Formula; Symmetry; Case; Theory; Remark; Result
Cu; Fm-3m; kink in the step along [011] on the (100) surface, unreconstructed, from the vicinal (29 -5 3) surface with kinks 10.1 Å apart and terraces 9.1 Å wide; r2SCAN+rVV10 on rescaled PBEsol geometries; "this method missed its lab check; not converged with the slab's thickness or the k-mesh"; "mean distance between thermal kinks (estimated at 25 °C for independent kinks) 37 nm; mean distance between thermal kinks (estimated at 200 °C for independent kinks) 4.7 nm; mean distance between thermal kinks (estimated at 400 °C for independent kinks) 1.8 nm"
hydroxylated α-Al2O3(0001) slab bearing 15.3 bridging OH per square nanometer of surface; -; "band of the bend of CH bonded to two C (mixed with the C-C stretch of CH bonded to two C; the 2nd highest in wavenumber of 9 such; one mode per cell) at the reacting site after the step O-H* + SiPh(OMe)3 → O-SiPh(OMe)2* + MeOH, A_cell = 1.4 nm²"; rev-vdW-DF2; "not checked against measurements; the product may have lower forms"; infrared intensity (per cell, field normal to the surface) 0.0 km/mol